Calculated properties

Task: estimate the DFT-r2SCAN result for the (Cl(Te) + P(Te)) complex in sphalerite-type CdTe (charge 0) (remark: such values missed their lab check, which had only other elements).
Answer: initial-state Cd 3d binding-energy shift from the perfect crystal (one atom 2.0 Å from the defect's centre) 0.00 eV, initial-state Cd 3d binding-energy shift from the perfect crystal (mean over 2 atoms 3.5 Å from the defect's centre) -0.28 eV, initial-state Cd 3d binding-energy shift from the perfect crystal (mean over 2 atoms 3.6 Å from the defect's centre) 0.17 eV, initial-state Te 3d binding-energy shift from the perfect crystal (mean over 2 atoms 3.8 Å from the defect's centre) 0.01 eV, initial-state Cd 3d binding-energy shift from the perfect crystal (one atom 4.8 Å from the defect's centre) -0.30 eV and initial-state Cd 3d binding-energy shift from the perfect crystal (one atom 4.9 Å from the defect's centre) 0.21 eV